When PtSnTe (100) [Pca21] (13.0 Å thick layer) is calculated with PET-OMAD-S (machine-learned potential), the surface energy is 0.8 J/m².
When a neutral Pd vacancy (site 4 of 5) in BaCaPd10 [Pmmm] (24-atom cell, from the pure elements) is calculated with MACE-MPA-0 (machine-learned potential), the formation energy is 0.7 eV.